{"compound": "reduced-density amorphous InGaZnO4 (ρ = 4.75 g cm⁻³)", "system": "Ga atom (bonded to 4 O; 3.10 Å from the defect) at interstitial H (charge +1; as a hydroxyl; nearest metals Ga at 2.3 Å, Ga at 2.6 Å, In at 2.7 Å, Ga at 2.9 Å and Ga at 3.1 Å)", "method": "LAK on r2SCAN geometries", "remark": "such values missed their lab check; a learned potential made the glass; includes a lasting rearrangement of the glass", "gallium-71 quadrupolar coupling C_Q [MHz]": 19.7}